First-principles data

cubic CaYMgGa [F-43m, no. 216]; r²SCAN; shortest Ca–Ga distance 3.21 Å; shortest Ca–Mg distance 3.21 Å; shortest Y–Mg distance 3.21 Å
tetragonal Ni15AlGe4 [P4/mmm, no. 123]; r²SCAN; shortest Ni–Ge distance 2.49 Å; nearest-neighbour spacing d(Ni–Ni) 2.49 Å; shortest Ni–Al distance 2.50 Å
Ca6CuAu3 [P21/m]; r²SCAN; shortest Cu–Au distance 2.73 Å; shortest Ca–Au distance 2.93 Å; shortest Ca–Cu distance 2.96 Å
orthorhombic CsCeZnS3 [Cmcm, no. 63]; r²SCAN+rVV10; shortest Zn–S distance 2.30 Å; shortest Ce–S distance 2.84 Å; shortest Cs–S distance 3.53 Å
triclinic NiFe2Ti3(PO4)6 [P1, no. 1]; r²SCAN+U; shortest P–O distance 1.48 Å; shortest Ti–O distance 1.86 Å; shortest Ni–O distance 1.97 Å; shortest Fe–O distance 2.10 Å
monoclinic Sr2PH [P2_1/c, no. 14]; r²SCAN; shortest Sr–H distance 2.49 Å; shortest Sr–P distance 3.07 Å
SrTiSi2O7 [C2]; r²SCAN; shortest Si–O distance 1.60 Å; shortest Ti–O distance 1.90 Å; shortest Sr–O distance 2.37 Å
Y2Ni2Ir5 [R-3m]; r²SCAN; shortest Ni–Ir distance 2.50 Å; nearest-neighbour spacing d(Ir–Ir) 2.60 Å; shortest Y–Ir distance 3.01 Å; shortest Y–Ni distance 3.03 Å
Eu2YbNbO6 [P21/c]; r²SCAN; shortest Nb–O distance 2.00 Å; shortest Yb–O distance 2.25 Å; shortest Eu–O distance 2.42 Å
monoclinic Co2MnSe6 [C2/m, no. 12]; r²SCAN+rVV10; shortest Co–Se distance 2.35 Å; shortest Mn–Se distance 2.44 Å
FeCoPt [P63/mmc]; r²SCAN; shortest Fe–Co distance 2.38 Å; nearest-neighbour spacing d(Pt–Pt) 2.61 Å
LiMnScF6 [P-31c]; r²SCAN+U; shortest Li–F distance 2.02 Å; shortest Sc–F distance 2.02 Å; shortest Mn–F distance 2.14 Å
tetragonal ZrIrPt2 [P4/mmm, no. 123]; r²SCAN; nearest-neighbour spacing d(Pt–Pt) 2.80 Å; shortest Zr–Ir distance 2.80 Å
cubic Cs4AcPa3O12 [Im-3m, no. 229]; r²SCAN; shortest Pa–O distance 2.05 Å; shortest Ac–O distance 2.47 Å; shortest Cs–O distance 3.20 Å
trigonal Ca9Sb3N2 [P-3m1, no. 164]; r²SCAN+rVV10; shortest Ca–N distance 2.34 Å; shortest Ca–Sb distance 3.43 Å
V3MoMn4 [Pmmm]; r²SCAN; shortest V–Mn distance 2.59 Å; shortest Mo–Mn distance 2.61 Å